Simulation summary

According to r2SCAN, triclinic NbAg7S6 (P1) has an average Bader charge of Ag of 0.40 e, an average Bader charge of Nb of 1.87 e and an average Bader charge of S of -0.77 e.